{"formula": "NiAl", "sg": "Pm-3m", "case": "free-standing 1.21 nm thick (110) film, 6 atomic layers, with 8.6 F atoms/nm² adsorbed in an ordered layer on the top face, 300 K, current along [001]", "xc": "RPBE on rescaled r²SCAN geometries", "remark": "not checked against measurements", "ballistic conductance per unit width for a Fermi level shift of -0.2 eV [G₀/nm]": 11.8, "ballistic conductance per unit width for a Fermi level shift of -0.1 eV [G₀/nm]": 12.8, "ballistic conductance per unit width for a Fermi level shift of +0.1 eV [G₀/nm]": 14.3, "ballistic conductance per unit width for a Fermi level shift of +0.2 eV [G₀/nm]": 13.9}
{"formula": "RuAl", "sg": "Pm-3m", "case": "free-standing 1.12 nm thick (111) film, 13 atomic layers, both faces Al-terminated, with 6.5 H atoms/nm² adsorbed in an ordered layer on the top face, 300 K, current along [1-21]", "xc": "r²SCAN", "remark": "not checked against measurements", "width-normalised Sharvin conductance GSh/W [G₀/nm]": 12.0, "Sharvin conductance per unit area [×10¹⁵ S/m²]": 0.831, "ballistic conductance per unit area normalised by its bulk value": 0.607, "σ/σ_bulk (same constant τ)": 0.331, "ballistic conductance ratio G/G_clean (same crystallographic direction)": 1.14}
{"formula": "Cu (copper)", "sg": "Fm-3m, no. 225", "case": "isolated 3.93 nm thick (100) slab, 22 atomic layers, 300 K, current along [001]", "xc": "RPBE on rescaled r²SCAN geometries", "remark": "not checked against measurements", "ballistic conductance per unit width for a Fermi level shift of -0.2 eV [G₀/nm]": 51.5, "ballistic conductance per unit width for a Fermi level shift of -0.1 eV [G₀/nm]": 52.2, "ballistic conductance per unit width for a Fermi level shift of +0.1 eV [G₀/nm]": 54.5, "ballistic conductance per unit width for a Fermi level shift of +0.2 eV [G₀/nm]": 54.4}
{"formula": "CoSi (cobalt monosilicide)", "sg": "P213, no. 198", "case": "isolated 0.62 nm thick (110) slab, 12 atomic layers, both faces Si-terminated and cut 0.58 Å above the next Co/Si layer, 300 K, current along [001]", "xc": "RPBE on rescaled r²SCAN geometries", "remark": "not checked against measurements; functionals differ widely on its moments", "ballistic conductance per unit width for a Fermi level shift of -0.2 eV [G₀/nm]": 2.64, "ballistic conductance per unit width for a Fermi level shift of -0.1 eV [G₀/nm]": 2.14, "ballistic conductance per unit width for a Fermi level shift of +0.1 eV [G₀/nm]": 3.30, "ballistic conductance per unit width for a Fermi level shift of +0.2 eV [G₀/nm]": 3.63}
{"formula": "TiSi2 (titanium disilicide)", "sg": "Fddd, no. 70", "case": "isolated 1.7 nm thick (001) slab, with a the shortest axis and c the longest, 8 atomic layers, with 5.1 O atoms/nm² adsorbed in an ordered layer on the top face, 300 K, current along [100]", "xc": "PBEsol on rescaled r²SCAN geometries", "remark": "not checked against measurements", "width-normalised Sharvin conductance GSh/W [G₀/nm]": 11.1, "Sharvin conductance per unit area [×10¹⁵ S/m²]": 0.504, "ballistic conductance per unit area normalised by its bulk value": 0.750, "σ/σ_bulk (same constant τ)": 0.499, "ballistic conductance ratio G/G_clean (same crystallographic direction)": 0.977}
{"formula": "CoSi2", "sg": "Fm-3m", "case": "free-standing 1.24 nm thick (100) film, 9 atomic layers, both faces Si-terminated, with 7.1 Cl atoms/nm² adsorbed in an ordered layer on the top face, 300 K, current along [001]", "xc": "RPBE on rescaled r²SCAN geometries", "remark": "not checked against measurements", "ballistic conductance per unit width for a Fermi level shift of -0.2 eV [G₀/nm]": 12.7, "ballistic conductance per unit width for a Fermi level shift of -0.1 eV [G₀/nm]": 12.4, "ballistic conductance per unit width for a Fermi level shift of +0.1 eV [G₀/nm]": 11.7, "ballistic conductance per unit width for a Fermi level shift of +0.2 eV [G₀/nm]": 10.7}
{"formula": "CuAl2", "sg": "I4/mcm", "case": "free-standing 1.13 nm thick (110) film, 11 atomic layers, both faces Al-terminated and cut 0.77 Å above the next Cu layer, 300 K, current along [1-1-1]", "xc": "r²SCAN", "remark": "not checked against measurements", "ballistic conductance per unit width for a Fermi level shift of -0.2 eV [G₀/nm]": 13.2, "ballistic conductance per unit width for a Fermi level shift of -0.1 eV [G₀/nm]": 12.7, "ballistic conductance per unit width for a Fermi level shift of +0.1 eV [G₀/nm]": 13.2, "ballistic conductance per unit width for a Fermi level shift of +0.2 eV [G₀/nm]": 13.5}
{"formula": "Ir (iridium)", "sg": "Fm-3m, no. 225", "case": "isolated 1.73 nm thick (100) slab, 9 atomic layers, 300 K, current along [011]", "xc": "PBEsol + non-self-consistent spin-orbit coupling on rescaled r²SCAN geometries", "remark": "not checked against measurements", "width-normalised Sharvin conductance GSh/W [G₀/nm]": 31.8, "Sharvin conductance per unit area [×10¹⁵ S/m²]": 1.43, "ballistic conductance per unit area normalised by its bulk value": 0.735, "σ/σ_bulk (same constant τ)": 0.593}
{"formula": "TaP (tantalum phosphide)", "sg": "I41md, no. 109", "case": "isolated 1.14 nm thick (001) slab, 8 atomic layers, unlike faces with the top one Ta-terminated, 300 K, current along the less conductive in-plane <100> axis", "xc": "RPBE on rescaled r²SCAN geometries", "remark": "not checked against measurements; functionals differ widely on its moments", "ballistic conductance per unit width for a Fermi level shift of -0.2 eV [G₀/nm]": 6.26, "ballistic conductance per unit width for a Fermi level shift of -0.1 eV [G₀/nm]": 6.04, "ballistic conductance per unit width for a Fermi level shift of +0.1 eV [G₀/nm]": 5.34, "ballistic conductance per unit width for a Fermi level shift of +0.2 eV [G₀/nm]": 4.33}
{"formula": "Mo (molybdenum)", "sg": "Im-3m, no. 229", "case": "isolated 1.12 nm thick (110) slab, 5 atomic layers, with 7.1 H atoms/nm² adsorbed in an ordered layer on the top face, 300 K, current along [001]", "xc": "PBEsol on rescaled r²SCAN geometries", "remark": "not checked against measurements", "width-normalised Sharvin conductance GSh/W [G₀/nm]": 17.1, "Sharvin conductance per unit area [×10¹⁵ S/m²]": 1.20, "ballistic conductance per unit area normalised by its bulk value": 0.914, "σ/σ_bulk (same constant τ)": 0.677, "ballistic conductance ratio G/G_clean (same crystallographic direction)": 0.836}
{"formula": "Rh (rhodium)", "sg": "Fm-3m, no. 225", "case": "isolated 3.08 nm thick (111) slab, 14 atomic layers, 300 K, current along [1-21]", "xc": "RPBE on rescaled r²SCAN geometries", "remark": "not checked against measurements; functionals differ widely on its moments", "ballistic conductance per unit width for a Fermi level shift of -0.2 eV [G₀/nm]": 74.2, "ballistic conductance per unit width for a Fermi level shift of -0.1 eV [G₀/nm]": 71.9, "ballistic conductance per unit width for a Fermi level shift of +0.1 eV [G₀/nm]": 70.7, "ballistic conductance per unit width for a Fermi level shift of +0.2 eV [G₀/nm]": 71.2}
{"formula": "CoAl (cobalt aluminide)", "sg": "Pm-3m, no. 221", "case": "isolated 0.8 nm thick (110) slab, 4 atomic layers, with 8.9 F atoms/nm² adsorbed in an ordered layer on the top face, 300 K, current along [001]", "xc": "r²SCAN on rescaled PBEsol geometries", "remark": "not checked against measurements", "ballistic conductance per unit width for a Fermi level shift of -0.2 eV [G₀/nm]": 9.71, "ballistic conductance per unit width for a Fermi level shift of -0.1 eV [G₀/nm]": 9.58, "ballistic conductance per unit width for a Fermi level shift of +0.1 eV [G₀/nm]": 7.55, "ballistic conductance per unit width for a Fermi level shift of +0.2 eV [G₀/nm]": 6.60}